With r2SCAN+rVV10, we obtain for a single Mo adatom on the W_0.75Si_0.25 top layer of W(110) (remark: the added element's arrangement is assumed) a nearest W neighbor distance in the transition-state geometry of the most favorable hop of 2.38 angstrom, a height above the topmost atom of the clean surface at the saddle point of the lowest-barrier hop of 1.84 angstrom, a Bader charge at the saddle point for the most favorable hop of 0.03 e and an absolute Hirshfeld spin moment of the adatom at the saddle point of the easiest hop of 0.59 μ_B.